(3-aminopropyl)triethoxysilane adsorbed on bare RuO2(110), molecular adsorption, coverage 0.85 nm⁻²; r2SCAN+rVV10 (remark: the slab's magnetism is unchecked; the slab's magnetism is probably much exaggerated; at best metastable, as a reacted form is lower in r2SCAN+rVV10); Q_Bader(adsorbate), net: 0.39 e; work function shift upon adsorption: -1.45 eV; absolute net spin population of the adsorbate from Hirshfeld analysis: 0.01 Bohr magnetons
adsorbed CH3NC(CH3)NCH on Al/Co-terminated CoAl(110); rev-vdW-DF2; adsorbate net charge from Bader charge analysis: -1.28 e; work function shift on adsorption at 1 adsorbate per 0.91 nm²: -1.49 eV; highest harmonic wavenumber of the adsorbate: 3063 cm^-1
atomic F adsorbed on Ru(0001) precovered with 9.8 NH per nm², 1.02 nm² cell; rev-vdW-DF2 (remark: the layer rearranges into a higher form than its reference, and a lower one may exist); adsorbate net charge from Bader charge analysis: -0.68 e; adsorbate-induced work function change: 0.38 eV; highest harmonic wavenumber of the adsorbate: 394 cm^-1
B adatom on Ni/Si-terminated NiSi(111); rev-vdW-DF2; adsorbate net charge from Bader charge analysis: -0.99 e; work function shift on adsorption at 1 adsorbate per 1.16 nm²: 0.02 eV; highest harmonic wavenumber of the adsorbate: 601 cm^-1